Computed values

At the EV93 level, Sc2Ga2AlN5 (space group R3m) shows a computed E_g (direct) of 2.366 eV.
At the PBEsol+D3(BJ) level, CSe2 (space group Cmce) (at a pressure of 3 GPa) (remark: without LO-TO splitting) shows a top zone-centre optical mode of 1224 cm-1.
According to HSE, AlCdN3Si (space group P21) (under biaxial strain of +3% in the (100) plane, other dimensions fixed) has a computed E_g (direct) of 3.725 eV, an E(ε) − E(0) of 28.67 meV per atom and an average in-plane stress (tensile positive) of 12.79 GPa.
According to DFT-LDA, CuNa4O2RbSe (space group P4/mmm) has a cell volume per atom of 20.6 Å^3/atom.